| Crystal | Space group | System | Functional | Remark | Result |
|---|---|---|---|---|---|
| AgMgF<sub>4</sub> | P2<sub>1</sub>/c, No. 14 | neutral F vacancy (3-fold site), 24-atom cell | GGA-PBEsol | doubtful: the average over energy may be far from the value at the Fermi level itself, and can even change the other way | DOS near E<sub>F</sub> (about ±0.4 eV) 0.406 states/eV per atom |
| Hf6NbC4N3 | Cm | neutral N vacancy (site 2 of 3), 42-atom cell | GGA-PBEsol | - | DOS near E<sub>F</sub> (about ±0.4 eV) 0.221 states/eV per atom |
| BaRhF<sub>6</sub> (barium hexafluororhodate(IV)) | R-3m, No. 166 | O on the F site, 5.56% O | AM05 | - | DOS near E<sub>F</sub> (about ±0.4 eV) 0.544 states/eV per atom; electron spin polarization in an energy window around E<sub>F</sub> -37.47 %; total spin magnetic moment of the cell 3.999 Bohr magnetons; largest atomic spin magnetic moment 0.914 Bohr magnetons |
| PbNi<sub>3</sub> | Pm-3m, No. 221 | - | r²SCAN | doubtful: the average over energy may be far from the value at the Fermi level itself, and can even change the other way | DOS near E<sub>F</sub> (about ±0.4 eV) 0.825 states/eV per atom |
| Ti<sub>2</sub>MgC | R-3m, No. 166 | Si on the C site, 1 in 7 | r²SCAN | - | DOS near E<sub>F</sub> (about ±0.4 eV) 0.555 states/eV per atom |
| PtSnNbS<sub>6</sub> | P3m1, No. 156 | Al on the Pt site, 1 in 4 | r²SCAN | - | DOS near E<sub>F</sub> (about ±0.4 eV) 0.413 states/eV per atom |
| GaNiNb<sub>4</sub> | P4/mcc, No. 124 | - | r²SCAN+rVV10 | - | DOS near E<sub>F</sub> (about ±0.4 eV) 0.784 states/eV per atom |
| Al<sub>2</sub>Pd<sub>5</sub> | C2/c, No. 15 | Ag on the Pd site (12-fold site), 1 in 20 | r²SCAN | - | DOS near E<sub>F</sub> (about ±0.4 eV) 0.331 states/eV per atom |
| RuNb<sub>3</sub> | Pm-3n, No. 223 | neutral Nb vacancy, 32-atom cell | GGA-PBEsol | - | DOS near E<sub>F</sub> (about ±0.4 eV) 0.850 states/eV per atom |
| Sn<sub>2</sub>Cu<sub>4</sub>Sc<sub>3</sub> | P31m, No. 157 | Zn on the Cu site (9-fold site), 1 in 12 | r²SCAN | - | DOS near E<sub>F</sub> (about ±0.4 eV) 0.515 states/eV per atom |
| MoSrF<sub>6</sub> | R-3, No. 148 | Sb on the Mo site, 1 in 4 | r²SCAN | doubtful: the cells may differ in a second way, such as a distortion that only some of them made, so their differences needn't come from the stated change | DOS near E<sub>F</sub> (about ±0.4 eV) 0.206 states/eV per atom |
| WTa<sub>2</sub>Ge<sub>3</sub>Si<sub>3</sub> | C2, No. 5 | neutral antisite Si on the Ge sublattice (14-fold site), 27-atom cell | r²SCAN+rVV10 | - | DOS near E<sub>F</sub> (about ±0.4 eV) 0.272 states/eV per atom |
| W<sub>5</sub>Ta<sub>3</sub> | Im-3m, No. 229 | Zr on the Ta site, 1 in 12 | r²SCAN | - | DOS near E<sub>F</sub> (about ±0.4 eV) 0.613 states/eV per atom |
| In<sub>9</sub>Ag<sub>3</sub>Ni<sub>2</sub>Pd | P3m1, No. 156 | Zn on the Ag site (site 3 of 3), 1 in 9 | WC | - | DOS near E<sub>F</sub> (about ±0.4 eV) 0.327 states/eV per atom |
| Hf4AlP | I422 | - | HSE | - | DOS near E<sub>F</sub> (about ±0.4 eV) 0.309 states/eV per atom |
| Zn<sub>2</sub>AuLaGe | I4mm, No. 107 | Ag on the Au site, 1 in 5 | HSE | - | DOS near E<sub>F</sub> (about ±0.4 eV) 0.316 states/eV per atom |
| Al<sub>3</sub>Ga<sub>5</sub>N<sub>6</sub>As<sub>2</sub> | P3m1, No. 156 | - | MS1 | - | DOS near E<sub>F</sub> (about ±0.4 eV) 0.098 states/eV per atom |
| Zn<sub>4</sub>PdBa<sub>2</sub>Ge<sub>3</sub> | C222, No. 21 | - | GGA-PBEsol | - | DOS near E<sub>F</sub> (about ±0.4 eV) 0.290 states/eV per atom |
| HfTaWSn | Pm | - | BLYP | - | DOS near E<sub>F</sub> (about ±0.4 eV) 0.633 states/eV per atom |
| 1T-ZrTe2 | P-3m1 | Lu substituting for Zr, 1 in 9 | r²SCAN+rVV10 | - | DOS near E<sub>F</sub> (about ±0.4 eV) 0.212 states/eV per atom |
| AlMo<sub>5</sub>Nb<sub>6</sub> | C2/m, No. 12 | Sc on the Nb site (next to 2 Al, 6 Mo and 6 Nb), 1 in 12 | GGA-PBEsol | - | DOS near E<sub>F</sub> (about ±0.4 eV) 0.704 states/eV per atom |
| MoTiV<sub>2</sub>S<sub>8</sub> | Pmm2, No. 25 | Cd on the vanadium site (site 2 of 2), 1 in 4 | r²SCAN+rVV10 | - | DOS near E<sub>F</sub> (about ±0.4 eV) 0.423 states/eV per atom; electron spin polarization in an energy window around E<sub>F</sub> 43.38 %; total spin magnetic moment of the cell 5.231 Bohr magnetons; largest atomic spin magnetic moment 0.996 Bohr magnetons |
| NbHf<sub>4</sub>C<sub>2</sub>N<sub>3</sub> | Cm, No. 8 | Si on the C site (site 1 of 2), 1 in 6 | BEEF-vdW | - | DOS near E<sub>F</sub> (about ±0.4 eV) 0.294 states/eV per atom |
| Sc2ZrS3 | P63/mmc | neutral Sc interstitial, 36-atom cell | optPBE-vdW | - | DOS near E<sub>F</sub> (about ±0.4 eV) 0.527 states/eV per atom |